Calculated properties

W2V3Nb (P3m1, No. 156) by RPA@r2SCAN -> ΔE_mix vs. P-3m1 V2W and P-3m1 Nb2W 17.57 meV per atom